Simulation summary

amorphous InGaZnO<sub>4</sub> with a low mass density of 4.75 g cm⁻³, Ga atom (bonded to 5 O at 1.85 to 2.15 Å), no defects, quench #8; r2SCAN with semicore states (remark: such values missed their lab check; a learned potential made the glass); C_Q(⁷¹Ga): -26.5 MHz